Simulation summary

Compound & Symmetry & Case & Functional & Remark & Result \\
\hline
(100)-oriented ordered Zr0.5Ti0.5O2 surface & Pmn21 & 3.9 Å thick film & r2SCAN meta-GGA & doubtful: it includes the strain energy of another functional's geometry & surface energy 0.5 J/m2 \\
Mg4CdO5 & Immm & - & MACE-MPA-0 (machine-learned potential) & - & volume 11 Å³/atom \\
ordered Sn0.25Si0.25Ge0.5 & P3m1 & point defect Bi_Sn, 1 out of 9 & DFT (PBEsol) & - & substitution energy 0.9 eV \\
Al12P9Sb2As & Cm & - & r2SCAN meta-GGA & - & hole mass (harmonic mean over directions) 0.319 m_e; energy of mixing from Al4P3As and Al4P3Sb in the R3m structure -0.752 meV/atom \\
dibismuth tritelluride & R-3m & 2D form, layer count 2 & PBE+D3(BJ) & - & mean distance to the nearest neighbour 3.098 Å; height between the outermost atoms 17.70 Å; mean spacing of the layers 10.15 Å \\
SrNb3O6 & R3m & - & r2SCAN meta-GGA & - & density of states within about 0.4 eV of the Fermi level 0.409 states/eV per atom \\
TiO2 & - & (001) film, about 9 Å thick, with Se for the outermost O & DFT (PBE) & - & theoretical band gap 0.0 eV \\
(100)-oriented alpha-tungsten diphosphide surface & - & 14.8 Å thick film & PET-OMAD-S (machine-learned potential) & - & surface energy 1.7 J/m2 \\
Ta2VC3 & P-3m1 & point defect Ta_V^{0}, 24-atom host supercell, chemical potentials taken from the elemental phases & DFT (PBE) & - & formation energy -0.3 eV \\
Be2MnCo & Fm-3m & Al substituting for Co, 1 in 8 & DFT (PBEsol) & - & density of states within about 0.4 eV of the Fermi level 0.444 states/eV per atom; spin polarisation near the Fermi level -43.76 %; net spin moment of the cell 23.69 μB; largest spin moment on one atom 2.426 μB \\
NaLiNb2O6 & R3 & neutral Na-on-Li antisite, 40-atom cell & PBE0@PBE & - & theoretical widest gap near the Fermi level 5.745 eV; theoretical gap between filled and empty levels 5.745 eV \\
(11-20)-oriented indium mononitride surface & - & 7.1 Å thick film & DFT (PBEsol) & - & mean distance to the nearest neighbour 2.096 Å; distance between the film's outermost nuclei 5.397 Å; shortest distance between two atoms 2.060 Å \\